Computed values

| Crystal | Symmetry | Functional | Remark | Surface energy [J/m2] |
|---|---|---|---|---|
| Os2GeSi (111) | #4 | r2SCAN | may be polar | 2.1 |
| Hf26N35 (001) | #12 | r2SCAN | - | 1.3 |
| BaLa2ZnO5 (112) | #140 | r2SCAN | may be polar | 1.4 |
| B-type Nd2O3 (40-1) | - | r2SCAN+U | - | 1.0 |